DFT results

Formula & Symmetry & Functional & Calculated energy band gap [eV] \\
\hline
Cd3SSe2 & P3m1 & MVS & 1.78 \\